First-principles data

According to ωB97M-V/SMD//B3LYP-D4 with no outer waters, [Ge(C₂H₃O₂)(C₂H₄O₂)(OH)₃] in aqueous solution (trigonal bipyramidal, singlet, ligand bound by 2 carboxyl O, protonated at carboxyl O; ligand, in any protonation state: acetate) has a lowest Ge–O(carboxyl) Wiberg bond index of 0.31, a maximum bond order (Wiberg) between Ge and a coordinated carboxyl O of 0.54, a minimum Ge–OH Wiberg bond order of 0.72 and a maximum Ge–OH Wiberg bond index of 0.77.